Calculations on a Hf atom (in Cl3Hf; bonded to 3 Cl, and to O of the surface) of the adsorbed product of the step O-H* + HfCl4 → O-HfCl3* + HCl on β-Si3N4(0001) termination carrying 6.0 OH + 6.0 NH per nm² (coverage 0.67 per nm²) with PBEsol ΔSCF on r2SCAN+rVV10 geometries (remark: not checked against measurements; the surface is metastable, as it has a lower form; the product may have lower forms; less sure, as electrons probably drifted into a level that the hole pulls down; less sure for a transition metal in a compound) yield a core-level Hf 4f7/2 binding-energy shift (relative to Hf bonded to 4 Cl in gaseous HfCl4) of -0.90 eV.
Calculations on gaseous ZnEt2(NCMe) (name: (acetonitrile)diethylzinc) with PBE0-D3(BJ)//ωB97X-D3(BJ) (remark: not checked against measurements; the ion is at best metastable; a dipole-bound anion wouldn't show in this basis) yield an adiabatic electron affinity of 0.05 eV.
With r2SCAN meta-GGA, we obtain for an In atom (bonded to 5 O; to 6 O without the defect; 2.45 Å from the defect) at an O vacancy holding two H (charge +2; as one H on metal and a hydroxyl; the missing O was bonded to 2 In and 2 Zn; nearest metals In at 2.0 Å, Zn at 2.2 Å, In at 2.4 Å, Zn at 2.7 Å and Zn at 3.1 Å) in amorphous phase of In-Ga-Zn-O with 3:1:1 cation stoichiometry (remark: such values missed their lab check, which had only other elements; a learned potential made the glass) a quadrupole coupling C_Q of ¹¹⁵In of 296 MHz and a field-gradient asymmetry η of 0.41.
Calculations on one nickel atom on an unsupported hexagonal BN monolayer with a 21.8° tilt boundary of five- and seven-membered rings, with N-N bonds with HSE06+rVV10 on r2SCAN+rVV10 geometries (remark: the same calculation in r2SCAN+rVV10 missed its lab check) yield a binding energy (at its deepest site, against the free atom, positive if bound) of 1.30 eV, an energy relative to the free atom (at the transition state for passing through) of 1.11 eV, an energy relative to an adatom on the pristine sheet (at its deepest site) of -1.06 eV and an energy relative to an adatom on the pristine sheet (at the transition state for passing through) of 1.34 eV.
With r2SCAN+rVV10//rev-vdW-DF2, we obtain for the reaction Ta(N(CH3)2)5* → Ta(N(CH3)2)4* + N(CH3)2* on N-terminated ε-TaN(10-11) (remark: this method puts whole depositions too far uphill) a reaction energy (each species adsorbed separately) of -2.53 eV.
With r2SCAN+rVV10, we obtain for the reaction O-H* + MoOCl4 → O-MoOCl3* + HCl on Ru(0001) surface covered by disordered RuO2 with 3.8 OH/nm² (Ru native-oxide model) (1.57 nm² cell) (remark: its electronic state is in doubt; one patch of a glass that a learned potential made; other bonds change too) a H-Cl distance at the transition state (a bond that the reaction forms) of 1.47 Å, a Mo-O distance at the transition state (a bond that the reaction forms) of 1.87 Å, a O-H distance at the transition state (a bond that the reaction breaks) of 1.35 Å, a Mo-Cl distance at the transition state (a bond that the reaction breaks) of 2.70 Å, a lower bound on the transition state's imaginary frequency of 897 cm-1 and a zero-point correction to the transition-state energy (relative to the separated reactants) of -0.13 eV.
Calculations on the reaction [C2H2N3]* + MoO2Cl2 → Cl* + [C2H2N3]MoO2Cl at a full inhibitor layer of 1,2,4-triazole (bound by triazole + OH* → C2H2N3* + H2O; 3.4 per nm²) on amorphous SiO2 with 4.1 OH per 100 Å² of surface (1.45 nm² cell) with rev-vdW-DF2//r2SCAN+rVV10 (remark: not checked against measurements; one patch of a glass that a learned potential made; the slab has a lower form) yield a reaction energy (from the separated reactants to the adsorbed products) of -0.19 eV and a reaction energy (from the separated reactants to the separated products) of 0.40 eV.
With scalar-relativistic r2SCAN, we obtain for a single gas-phase pair of neutral Ni and Sr atoms (lowest electronic state found, classical scattering by the repulsive part of the potential, by centre-of-mass energy) (remark: not checked against measurements) a momentum-transfer cross section (at 100 eV) of 3.67 Å², a momentum-transfer cross section (at 300 eV) of 2.36 Å², a momentum-transfer cross section (at 1000 eV) of 1.35 Å² and a momentum-transfer cross section (at 3000 eV) of 0.703 Å².
With r2SCAN meta-GGA, we obtain for an extra Ga atom in hydrogenated amorphous silicon carbonitride (SiCN:H) with 21% H (charge +1, mean over cells' lowest sites) (remark: the glass is a bond-switching model; the guest binds to a flaw of the glass in some cells) a Bader charge of Ga of 1.08 e and a net spin moment of 0 μB.
With r2SCAN meta-GGA, we obtain for a Ga atom (neighbours O at 1.89, 1.94, 1.97 and 1.99 Å; H at 1.64 Å; nearest metal In at 2.97 Å; 1.64 Å from the defect) at an O vacancy holding one H (charge 0; as H on metal; the missing O was bonded to 2 In, 1 Ga and 1 Zn; nearest metals Ga at 2.1 Å, In at 2.2 Å, Zn at 2.3 Å, In at 2.3 Å and Zn at 3.3 Å) in amorphous InGaZnO4 (remark: a learned potential made the glass; the structure isn't a minimum in HSE06; it may ionize in a larger cell; this form is never the stable one in HSE06) a net s spin on the atom (in its PAW sphere) of 0.009 electrons, a net p spin on the atom (in its PAW sphere) of 0.013 electrons and a net d spin on the atom (in its PAW sphere) of 0.003 electrons.
With r2SCAN meta-GGA, we obtain for asymmetric Σ3 (33-1)/(1 1 13) tilt boundary about [1-10] in face-centred cubic copper a radius of the largest interstitial hole, to the nearest nucleus of 1.92 Å.
With PBE0-D3(BJ)//ωB97X-D3(BJ), we obtain for the gas-phase dissociative electron attachment e⁻ + IrHF2 → IrHF + F⁻ (remark: not checked against measurements; a ground state's spin is unsure) a thermochemical threshold energy at 0 K of 1.51 eV.
With ωB97M(2) with measured sublimation enthalpies, we obtain for the reaction IrCp(CO)2(g) + 5/4 NH3(g) → Ir(s) + 3/4 CpH(g) + 5/4 HCN(g) + 2 CO(g) + 3/2 H2(g) (remark: the same calculation in ωB97M-V missed its lab check) a reaction enthalpy at 298 K of 3.58 eV.
Calculations on the surface reaction SiClOH(ad) → OH(ad) + SiCl(ad) on Si-terminated MoSi2(10-11) (hexagonal phase) with optB88-vdW//rev-vdW-DF2 (remark: the same calculation in rev-vdW-DF2 missed its lab check) yield an activation barrier from the adsorbed reactant of 0.23 eV.
Calculations on a Cl atom (bonded to In of the surface) of the adsorbed product of the step HfCl4 → HfCl3* + Cl* on clean (110)-oriented InP surface (coverage 0.68 per nm²) with PBEsol ΔSCF on r2SCAN+rVV10 geometries (remark: its lab check passed, but had no case like this; the product may have lower forms) yield a core-level Cl 2p3/2 binding energy (from the vacuum level of the adsorbate-free surface, calibrated to one measured line) of 202.59 eV.
Calculations on an In atom (neighbours O at 2.06, 2.25, 2.26, 2.27 and 2.29 Å; H at 1.83 Å; nearest metal Zn at 3.12 Å; 1.83 Å from the defect) at interstitial H (charge -1; as H on metal; nearest metals In at 1.8 Å, In at 2.0 Å, In at 2.9 Å, In at 3.0 Å and Ga at 3.0 Å) in amorphous phase of In-Ga-Zn-O with 4:1:1 cation stoichiometry with LAK ΔSCF on r2SCAN geometries (remark: not checked against measurements; a learned potential made the glass; usually not the lowest form at this charge; without the cell's charged background, about 0.2 eV higher per unit of positive charge) yield a core-level In 3d binding-energy shift (relative to its element's mean in the defect-free film) of -0.33 eV.